RPBE ΔSCF on r²SCAN+rVV10 geometries run on pristine NiSi(010) in the Pnma setting with b as the smallest lattice parameter, O atom (bonded to C and Ti) of intact adsorbed Ti(OiPr)4, at a coverage of 0.44/nm² (remark: its lab check passed, but had no case like this; the thin slab distorts; the surface is metastable, as it has a lower form; partly dissociated, with a bond stretched by over 18%) finished: O 1s core-level binding energy relative to E_F (calibrated against one experimental peak) = 531.71 eV
r²SCAN+rVV10 run on (Na, In)-codoped ZnO in the rocksalt structure (16.7% and 16.7% of cation sites, respectively), fully relaxed, single Zn32Na8In8O48 SQS (remark: this method missed its lab check) finished: ΔE vs. wurtzite (B4) = -57.2 meV per formula unit
rev-vdW-DF2 on r²SCAN+rVV10 geometries run on hydrogenated amorphous silicon carbide (SiC:H) with 42% H (modelled as Si40C44H60), reaction Si-H + HBr → Si-Br + H2 of one molecule with one Si-H bond, lowest found in a search over such bonds (remark: the same calculation in r2SCAN+rVV10 missed its lab check on reaction energies; the glass is a bond-switching model) finished: final-state energy relative to the free reactant molecule and pristine glass (by-product in the gas phase, negative if exoergic) = -1.07 eV
r2SCAN run on amorphous oxide with a metal composition of In:Ga:Zn = 2:1:1, O atom (neighbours Ga at 1.98 Å (which has 3 O), In at 2.17 Å (5 O), Zn at 2.17 Å (3 O), In at 2.21 Å (6 O); 2.8 Å from the defect) at an O vacancy with one H 3.4 Å away (charge 0; as H on metal; the missing O was bonded to 3 In and 1 Zn; the metals nearest to the vacant site are Ga at 1.7 Å, In at 1.8 Å, In at 2.3 Å, Zn at 2.9 Å and In at 3.6 Å) (remark: a learned potential made the glass; this form is never the stable one in HSE06) finished: s-orbital spin population in the atom's PAW sphere = 0.008 electrons, l = 1 projected spin population in the atom's PAW augmentation sphere = 0.057 electrons
r2SCAN run on antipolar orthorhombic (Pbca) HfO2 with Gd on 6.25% of the cation sites and compensating vacancies on 1.56% of the O sites, clamped to the polar phase's (001) plane at +2% biaxial strain, in its own lowest orientation, one quasi-random Hf30Gd2O63 cell (remark: not checked against measurements; 4f levels left out) finished: calculated bandgap (counting any defect levels) = 4.48 eV
r2SCAN run on amorphous In-Ga oxide (In:Ga = 1:5), Ga atom (bonded to 5 O; 2.80 Å from the defect) at interstitial H (charge -1; as H on metal; nearest metals Ga at 1.5 Å, Ga at 2.7 Å, Ga at 2.8 Å, Ga at 2.9 Å and Ga at 3.1 Å) (remark: such values missed their lab check; a learned potential made the glass; usually not the lowest form at this charge; the sign means little, as η is near 1) finished: ⁷¹Ga C_Q = -25.0 MHz, EFG asymmetry parameter η = 0.91
rev-vdW-DF2 on r²SCAN+rVV10 geometries run on one He atom on free-standing monolayer 1H-WS2 with a vacancy of one W and three of its S neighbours (cut from the upper face) (remark: r2SCAN+rVV10 missed its lab check on the few such cases measured; the defect has reconstructed, with an atom moved to another site; partly strain, at r2SCAN+rVV10's lattice constant) finished: energy at the top of the permeation barrier, measured from the gas-phase level = 1.88 eV, translocation barrier from the upper-side physisorption well = 1.91 eV
PBEsol run on Mo(110) (clean), band of the symmetric Mo-N stretch of NH bonded to two Mo and N (mixed with the skeletal bend at NH bonded to two Mo and N; one mode per cell) at the reacting site after the step N2H4 → NHNH2* + H* (N2H4 dissociates at a bond to H), cell area 1.1 nm² (remark: the product may have lower forms) finished: mean bond distance of the stretching bonds = 2.140 angstrom
rev-vdW-DF2 run on atomic O adsorbate on the RhAl (110) facet terminated by both Al and Rh, oxygen coverage of 1.3 nm⁻², most stable position finished: vertical offset of O above the highest atoms of the clean substrate = 1.03 angstrom, distance between O and the closest Al atom = 1.81 angstrom, Bader charge on O = -1.44 e
r2SCAN run on zirconium(IV) carbide (space group Fm-3m, #225), substitutional potassium impurity at the zirconium site (K_Zr) (remark: not checked against measurements) finished: dissolution energy of K with elemental bulk K and Zr as reference states = 9.71 eV
HSE06 run on beta-gallium sesquioxide (space group C2/m, #12), substitutional tellurium impurity at the oxygen site (Te_O), charge +1, spin 1/2, on the O site with 3 Ga at a mean 1.91 Å, about Cs symmetry, nucleus: Te with 4 Ga at 2.51 to 3.11 Å and 2 O at 2.74 Å, part of the defect and with the most spin (remark: this charge is never the stable one; the isotropic part lacks core polarization; in a test radical the isotropic part was over 25% off the all-electron value) finished: principal component of the ¹²⁵Te A tensor smallest in absolute value = 284 MHz, ¹²⁵Te hyperfine tensor eigenvalue middle in magnitude = 285 MHz, tellurium-125 hyperfine principal value, largest by magnitude = -2194 MHz
r²SCAN+rVV10 run on 7-cation-layer free-standing (0001) slab of hexagonal wurtzite GaN (P63mc), 2×2 cell (35 Å²), OH⁻ on the +P face and H⁺ on the −P face, 3 each, 1 In-for-Ga substitution(s) in the outermost cation layer at the +P surface (remark: not checked against measurements; sensitive to the arrangement of H; the k-mesh can miss a band edge) finished: IP of the P+ surface = 4.93 eV, ionisation energy I of the surface with negative bound charge = 3.85 eV, electron affinity (positive polarization face) = 3.01 eV, electron affinity E_vac − E_C on the side with negative bound polarization charge = 1.94 eV, calculated bandgap (counting any surface states) = 1.92 eV
G0W0@ωB97X-D3(BJ)//ωB97X-D3(BJ) run on gaseous F3NO, name: trifluoramine oxide finished: electron binding energy of occupied level 1, numbered downward from the highest with degenerate levels taken together = 14.4 eV, electron binding energy of occupied level 2, numbered downward from the highest with degenerate levels taken together = 16.3 eV, electron binding energy of occupied level 3, numbered downward from the highest with degenerate levels taken together = 17.7 eV
r²SCAN+rVV10 run on glassy As2Se3, reaction As-As + HCl → As-Cl + H-As of one molecule with one As-As bond, at one 2.53 Å bond picked for a low product, with the attacked As bonded to 2 Se and 1 As, and the leaving As to 1 Se and 2 As at angles of 85° and 95° to the bond (remark: this method missed its lab check on reaction energies; a learned potential made the glass) finished: energy change on reaction, starting from the free gas and the gas-free glass (negative when favoured) = -0.10 eV
r2SCAN run on Ru grain boundary diffusion along the Σ9 (221)[1-10] symmetric tilt boundary in fcc Rh (remark: this method missed its lab check; not relaxed in its magnetic state) finished: E_segr vs the solute in its ground-state site in bulk Rh (<0 = bound) = -0.05 eV
RPBE at r²SCAN's lattice run on wurtzite gallium mononitride (space group P63mc, #186), defect pair of a substitutional magnesium impurity at the gallium site and the fluorine interstitial (Mg_Ga–F_i), charge 0, Cs symmetry, local vibrational mode: the highest of 6, mainly a stretch of N-F finished: harmonic frequency ω = 755 1/cm